DFT results

- triclinic C₃₄H₄₄ (P1̄): r2SCAN+rVV10 electron mass (at 5° from a) 2.5 m_e, electron mass (at 2° from b) 18 m_e
- monoclinic Pr₃GeO₉P (P2₁/c): r2SCAN meta-GGA electron mass (at 15° from [101]) 0.85 m_e, electron mass (along b) 0.96 m_e, electron mass (at 6° from [10−1]) 1.3 m_e
- triclinic trizinc diphosphate (Zn₃(PO₄)₂) (P1̄): r2SCAN meta-GGA electron mass (at 16° from a) 0.40 m_e, electron mass (at 15° from the normal to the ac plane) 0.45 m_e, electron mass (at 15° from c) 0.49 m_e
- C5H5CuN4 (Pca21): r2SCAN+rVV10 electron mass (along c) 4.7 m_e, electron mass (along a) 45 m_e, electron mass (along b) 50 m_e
- tetragonal TaEuNaKO₅ (P4/nmm): r2SCAN meta-GGA electron mass (in the ab plane) 8.6 m_e
- AgGaOS (P21/c): r2SCAN meta-GGA electron mass (along a) 0.23 m_e, electron mass (along b) 0.38 m_e, electron mass (normal to the ab plane) 0.43 m_e
- monoclinic RuAgRbBr₆ (C2): r2SCAN+rVV10 electron mass (normal to the bc plane) 10 m_e, electron mass (along c) 39 m_e, electron mass (along b) 47 m_e
- monoclinic C₁₆H₁₂N₈PdPtS₄ (C2/m): r2SCAN+rVV10 electron mass (along c) 3.5 m_e, electron mass (along b) 13 m_e, electron mass (normal to the bc plane) 38 m_e
- monoclinic CdSr₂O₂Cl₂ (C2/m): r2SCAN meta-GGA electron mass (at 16° from the normal to the ab plane) 0.48 m_e, electron mass (across that direction) 0.46 m_e
- triclinic SnNa₂Si₂O₇ (P1̄): r2SCAN meta-GGA electron mass (at 24° from [110]) 0.45 m_e, electron mass (at 16° from the normal to the ab plane) 0.46 m_e, electron mass (at 6° from [1−10]) 0.50 m_e
- tetragonal CuLi₃O₃ (P4₂/mnm): r2SCAN meta-GGA electron mass (in the ab plane) 1.2 m_e, electron mass (along c) 5.9 m_e
- Er2CI2 (P-3m1): r2SCAN+rVV10 electron mass (in the ab plane) 0.33 m_e, electron mass (along c) 3.2 m_e
- monoclinic VGa₂Cl₈ (C2/c): r2SCAN+U+rVV10 electron mass (at 13° from c) 0.50 m_e, electron mass (along b) 0.59 m_e, electron mass (at 13° from the normal to the bc plane) 1.1 m_e
- orthorhombic V₂Ti₂GaSe₈ (Imm2): r2SCAN meta-GGA electron mass (along a) 0.73 m_e, electron mass (along b) 0.80 m_e, electron mass (along c) 1.8 m_e
- triclinic C₂₆H₃₀N₄S₄ (P1̄): r2SCAN+rVV10 electron mass (along c) 1.6 m_e, electron mass (at 19° from b) 28 m_e
- ZnMnP2O7 (P21/c): r2SCAN+U electron mass (along b) 0.46 m_e, electron mass (at 18° from [10−1]) 0.47 m_e, electron mass (at 2° from [101]) 0.55 m_e